DFT results

formula  symmetry  method  result
Rb2Zn2SnTe4  C2/m  r2SCAN+rVV10  avg. Bader charge (Rb) 0.79 e; avg. Bader charge (Zn) 0.58 e; avg. Bader charge (Sn) 0.77 e; avg. Bader charge (Te) -0.87 e
RbPt2F11  Ibam  r2SCAN  avg. Bader charge (Rb) 0.96 e; avg. Bader charge (Pt) 2.33 e; avg. Bader charge (F) -0.51 e